Formula	Space group	System	Theory	Remark	Result
CuAu-type GaInAs2	-	indium vacancy paired with an interstitial hydrogen atom (V(In)–H(i)), In and Ga in alternate (001) planes (the real alloy is mostly random), charge -2, Cs symmetry, local vibrational mode: the 3rd highest of 3, a bend or wag of H across its bond to As	HSE06 at r2SCAN's lattice	-	harmonic frequency calculated in the 64-atom host supercell with one k-point 533 cm^-1
amorphous InGaZnO4 with 6.9 OH per nm²	-	band of the bend of OH bonded to Ga and In (mixed with the scissor of SiH2 bonded to two O; the 2nd highest in wavenumber of 5 such; one mode per cell) at the reacting site after the step O-SiH2(NEt2)* + H2O → O-SiH2(OH)* + HNEt2 (earlier: SiH2(NEt2)2 binds at O-H and loses NEt2 as HNEt2), 1.2 nm² cell	rev-vdW-DF2	such values missed their lab check in r2SCAN+rVV10; one small patch, and a learned potential made the glass; the product may have lower forms	vibrational frequency in the harmonic approximation 941 cm^-1
amorphous SiO2 surface with 4.1 OH groups per nm²	-	band of the antisymmetric deformation of CH3 bonded to Si (4 modes per cell) at the reacting site after the step O-H* + SiMe3(OMe) → O-SiMe2(OMe)* + CH4, 1.5 nm² supercell	DFT (PBEsol)	such values missed their lab check in r2SCAN+rVV10; one small patch, and a learned potential made the glass; the product may have lower forms	intensity-weighted mean harmonic frequency 1382 cm^-1
wurtzite GaN	No. 186	sodium dopant on a gallium site (Na(Ga)), charge 0, Cs but nearly C3v symmetry, local vibrational mode: the highest of 4, mainly a stretch of N-Na, in a phonon gap	DFT (r2SCAN)	its lab check passed, but had no case like this; a nearby empty level may soften the modes too much	vibrational frequency in the harmonic approximation 503 cm^-1; harmonic frequency ω with nitrogen-15 substituted for one nitrogen-14 atom at a distance of 2.19 Å from the defect's sodium 493 cm^-1
rhombohedral AlLaO3	-	nitrogen dopant on an oxygen site paired with a nitrogen dopant on an oxygen site (N(O)–N(O)), charge +3, C1 symmetry, local vibrational mode: the only one, mainly a stretch of N-N	PBEsol at r2SCAN's lattice	its lab check passed, but had no case like this	vibrational frequency in the harmonic approximation 1798 cm^-1
clean Rh(111) surface	-	band of the in-plane vibration of H bonded to three Rh (the lower in wavenumber of 2 such; 2 modes per cell) at the reacting site after the step H2 → H* + H* (H2 dissociates at a bond to H), 1.0 nm² supercell	rev-vdW-DF2	such values missed their lab check in r2SCAN+rVV10; the product may have lower forms	intensity-weighted mean harmonic frequency 712 cm^-1
cubic InP	No. 216	cadmium dopant on an indium site paired with an interstitial hydrogen atom (Cd(In)–H(i)), charge 0, C3v symmetry, local vibrational mode: the 2nd highest of 3 found about its light atoms, a bend or wag of H across its bond to P, 2-fold degenerate	RPBE at r2SCAN's lattice	-	harmonic frequency calculated in the 64-atom host supercell with one k-point 455 cm^-1
clean Si(001)-2×1	-	band of the Ge-C stretch of CH3 bonded to Ge (mixed with the twist of GeH2 bonded to C and Si; 2 modes per cell) at the reacting site after the step GeH3CH3(g) → GeH2CH3* + H* (at the two atoms of one dimer (bare Si and bare Si)), 2.4 nm² cell	r2SCAN+rVV10	the product may have lower forms	intensity-weighted mean harmonic frequency 589 cm^-1; harmonic freq. (deuterated, H → D) 491 cm^-1
hydroxylated α-Al2O3(0001), with 15.3 bridging OH per nm²	-	band of the C-H stretch of CH bonded to two C and Ru (the higher in wavenumber of 2 such; one mode per cell) at the reacting site after the step Ru(chd)(CO)3 → Ru(chd)(CO)2* + CO (chd = 1,3-cyclohexadiene), 1.4 nm² cell	DFT (PBEsol)	such values missed their lab check in r2SCAN+rVV10; the product may have lower forms	vibrational frequency in the harmonic approximation 3093 cm^-1
bare Ru(0001)	-	band of the Co-C stretch of C bonded to Co, O and three Ru (one mode per cell) at the reacting site after the step CoCp(CO)2 → Co(C5H5)(CO)* + CO*, 1.0 nm² cell	r2SCAN+rVV10	such values missed their lab check in r2SCAN+rVV10; the product may have lower forms	vibrational frequency in the harmonic approximation 563 cm^-1; harmonic freq. (deuterated, H → D) 560 cm^-1
wurtzite ZnO	P63mc	Al on Zn's site next to Li on Zn's site, charge 0, Cs symmetry, local vibrational mode: the 5th highest of 10, in a phonon gap	DFT (r2SCAN)	its lab check passed, but had no case like this	vibrational frequency in the harmonic approximation 366 cm^-1; ¹⁸O-labelled mode wavenumber in the harmonic approximation (label replacing one ¹⁶O at 1.96 Å from the Li of the defect) 364 cm^-1
clean Co(0001) surface	-	band of the Co-S stretch of S bonded to C and three Co (mixed with the motion of the slab's own bonds; the lower in wavenumber of 2 such; one mode per cell) at the reacting site after the step EtSH → SEt* + H* (EtSH dissociates at a bond to H), 0.8 nm² supercell	rev-vdW-DF2	such values missed their lab check in r2SCAN+rVV10; the product may have lower forms	vibrational frequency in the harmonic approximation 326 cm^-1
β-Si3N4(0001) with 6.0 NH2 and 6.0 NH per nm²	-	band of the antisymmetric Si-N stretch of N bonded to Hf and two Si (one mode per cell) at the reacting site before the step N-HfCl(NH2)2* + NH3 → N-Hf(NH2)3* + HCl (earlier: HfCl4 binds at N-H and loses Cl as HCl, then NH3 replaces the grafted group's Cl with NH2, releasing HCl (twice)), 1.5 nm² cell	r2SCAN+rVV10	such values missed their lab check in r2SCAN+rVV10	vibrational frequency in the harmonic approximation 1080 cm^-1; harmonic freq. (deuterated, H → D) 1078 cm^-1
clean Al(111) surface	-	band of the rock of CH3 bonded to N (the 2nd highest in wavenumber of 3 such; one mode per cell) at the reacting site after the step SiMe3* → SiMe2* + Me* (earlier: SiMe3(NMe2) dissociates at its bond to NMe2), 1.1 nm² supercell	r2SCAN+rVV10	such values missed their lab check in r2SCAN+rVV10; the product may have lower forms	vibrational frequency in the harmonic approximation 1163 cm^-1; harmonic freq. (deuterated, H → D) 950 cm^-1
cubic diamond (C)	-	nitrogen on a lattice site paired with silicon on a lattice site (N(C)–Si(C)), charge -1, Cs symmetry, local vibrational mode: the 2nd highest of 2	DFT (r2SCAN)	-	vibrational frequency in the harmonic approximation 1383 cm^-1; harmonic frequency ω with nitrogen-15 substituted for the defect's nitrogen-14 atom 1368 cm^-1; harmonic frequency with the defect's ²⁸Si replaced by ³⁰Si 1381 cm^-1
wurtzite AlN	No. 186	boron dopant on an aluminum site paired with a boron dopant on an aluminum site (B(Al)–B(Al)), charge +1, C1 symmetry, local vibrational mode: the 2nd highest of 2	HSE06 at r2SCAN's lattice	-	vibrational frequency in the harmonic approximation 986 cm^-1
clean Ir(111) surface	-	band of the bend of IrH bonded to 9 Ir and Si (one mode per cell) at the reacting site after the step SiH2Cl* → SiH2* + Cl* (earlier: SiH2Cl2 dissociates at its bond to Cl), 1.0 nm² supercell	rev-vdW-DF2	such values missed their lab check in r2SCAN+rVV10; one H had left the Si atom beforehand, which the equation doesn't show; the product may have lower forms	vibrational frequency in the harmonic approximation 349 cm^-1
4H-SiC	-	magnesium dopant on a silicon site paired with a vanadium dopant on a silicon site, 4H polytype, charge -1, Cs symmetry, local vibrational mode: the highest of 5, mostly of atoms other than the defect's Mg	RPBE at r2SCAN's lattice	the structure may be metastable in r2SCAN; may lie within the host's longitudinal optical band	vibrational frequency in the harmonic approximation 958 cm^-1
fully passivated Ge(100)-2×1 with one SH on each dimer atom along one side of the row and one H on each along the other	-	band of the Ge-S stretch of SH bonded to Ge and Hf (one mode per cell) at the reacting site after the step S-H* + HfCl4 → S-HfCl3* + HCl, 1.3 nm² supercell	DFT (PBEsol)	the product may have lower forms	vibrational frequency in the harmonic approximation 306 cm^-1
Si0.5Ge0.5(100), with OH on each dimer's Si and H on its Ge, on alternate sides of the row	-	gain peak (mostly the O-H stretch of OH bonded to Si) in the infrared difference spectrum (after less before, reacting groups only, field normal to the surface, 20 cm-1 line width) of the step O-H* + Hf(NMe2)4 → O-Hf(NMe2)3* + HNMe2, 1.2 nm² cell	r2SCAN+rVV10	one random arrangement of the alloy; the product may have lower forms	vibrational frequency in the harmonic approximation 3783 cm^-1
hydroxylated monoclinic HfO2(-111) with terminal and bridging OH densities of 2.3 and 2.3 nm⁻² respectively	-	band of the skeletal bend at C bonded to C and three F (mixed with the symmetric C-F stretch of CF bonded to C and two F; skeletal bend at C bonded to C and two O; the highest in wavenumber of 4 such; one mode per cell) at the reacting site after the step OH* + CF3COOH → O2CCF3* + H2O, 1.3 nm² supercell	rev-vdW-DF2	such values missed their lab check in r2SCAN+rVV10; the product may have lower forms	vibrational frequency in the harmonic approximation 695 cm^-1
hydroxylated hexagonal La2O3(0001), with 10.0 OH per nm²	-	band of the bend of OH bonded to Hf and two La (the 3rd highest in wavenumber of 4 such; one mode per cell) at the reacting site after the step O-HfCl3* + H2O → O-HfCl2(OH)* + HCl (earlier: HfCl4 binds at O-H and loses Cl as HCl), 1.2 nm² cell	DFT (PBEsol)	such values missed their lab check in r2SCAN+rVV10; one of several forms of this termination; the product may have lower forms; less sure, as it couples to atoms that were held	vibrational frequency in the harmonic approximation 899 cm^-1
2H-WS2	-	chlorine dopant on a sulfur site paired with an interstitial hydrogen atom (Cl(S)–H(i)), 2H polytype, at the measured lattice, charge 0, Cs symmetry, local vibrational mode: the 2nd highest of 6, a bend or wag of H across its bonds to W and Cl	hybrid DFT (HSE06)	-	vibrational frequency in the harmonic approximation 795 cm^-1